Simulation summary

Formula & Symmetry & System & Method & Result \\
\hline
BaAg$_{2}$GeTe$_{3}$Se & P1, No. 1 & - & r2SCAN+rVV10 & one-dimensional r.m.s. amplitude of vibration of silver atoms at 298 K 0.258 Å; one-dimensional r.m.s. amplitude of vibration of barium atoms at 298 K 0.136 Å; one-dimensional r.m.s. amplitude of vibration of germanium atoms at 298 K 0.119 Å; one-dimensional r.m.s. amplitude of vibration of tellurium atoms at 298 K 0.136 Å; one-dimensional r.m.s. amplitude of vibration of selenium atoms at 298 K 0.139 Å \\
IrPdGe2 & Pmn21 & 193Ir Mössbauer spectrum & r²SCAN & Ir Mössbauer ΔE$_{Q}$ 1.63 mm/s; electric field gradient (EFG) V$_{zz}$ at iridium nuclei 9.77 ×10²¹ V/m²; Ir-site field-gradient asymmetry parameter 0.72 \\
Bi$_{2}$AlCrO$_{6}$ & R3, No. 146 & - & r2SCAN + spin-orbit coupling & magnetic anisotropy energy density 0.042 MJ/m³; magnetocrystalline anisotropy (MCA) 0.030 meV per magnetic atom \\
FeSn$_{2}$ & Fddd, No. 70 & - & r2SCAN + spin-orbit coupling & magnetic anisotropy energy density 0.17 MJ/m³; magnetocrystalline anisotropy (MCA) 0.063 meV per magnetic atom; μ₀H_a 0.93 T \\